DFT results

crystal  symmetry  case  method  remark  result
TaVO5  P21/c  V on Ta's site, site 4e at 0.06 0.25 0.36  r2SCAN with HSE06 band edges  -  emission bandwidth at 300 K for hole capture by a center of charge -1 0.65 eV
trigonal yttrium oxyfluoride  -  W_{i} center  r2SCAN with HSE06 band edges  further charges may be stable  emission linewidth at 300 K for electron capture by the +3 charge state 0.57 eV
MgTa2O6  Pbcn  W on Ta's site  r2SCAN with HSE06 band edges  -  emission bandwidth at 300 K for hole capture by a center of charge 0 0.70 eV
double perovskite Sr2InTaO6  -  V_{In} center  r2SCAN with HSE06 band edges  -  emission linewidth at 300 K for electron capture by the -2 charge state 0.73 eV
BaWTeO5F2  P2_1/c, #14  W_{Te} center  r2SCAN with HSE06 band edges  -  emission bandwidth at 300 K for hole capture by a center of charge +1 0.69 eV
Al17O21N3  P1, #1  Al_{N} center, Wyckoff position 1a (0.48, 0.24, 0.51)  r2SCAN with HSE06 band edges  -  emission bandwidth at 300 K for hole capture by a center of charge 0 0.76 eV
zinc cyanamide  I-42d, #122  N_{i} center  r2SCAN with HSE06 band edges  -  emission linewidth at 300 K for electron capture by the 0 charge state 0.82 eV
Bi4V2O11  P-1  V on Bi's site, site 2i at 0.26 0.09 0.35  r2SCAN with HSE06 band edges  further charges may be stable  emission bandwidth at 300 K for hole capture by a center of charge +1 0.57 eV
tetragonal strontium hafnate  -  Nb_{Hf} center  r2SCAN with HSE06 band edges  further charges may be stable; The perfect crystal gains by a distortion that a defect or a carrier set off in another calculation, so it is probably unstable at 0 K, and these numbers are for the undistorted form  emission bandwidth at 300 K for hole capture by a center of charge 0 0.72 eV
magnesium niobate  Pbcn, #60  W_{Nb} center  r2SCAN with HSE06 band edges  further charges may be stable  emission bandwidth at 300 K for hole capture by a center of charge 0 0.69 eV
Tb3WO6(BO3)  P63  W on Tb's site  r2SCAN with HSE06 band edges  -  emission bandwidth at 300 K for hole capture by a center of charge +2 0.71 eV
SrGaTaO5  C2/c, #15  W_{Ta} center  r2SCAN with HSE06 band edges  -  emission bandwidth at 300 K for hole capture by a center of charge 0 0.73 eV
Mg3Nb2O8  Cmce, #64  Nb_{i} center  r2SCAN with HSE06 band edges  -  emission linewidth at 300 K for electron capture by the +5 charge state 0.49 eV